Calculations on cubic LiPdGa2 (Fm-3m, no. 225) with r2SCAN yield a B0 of 101 GPa.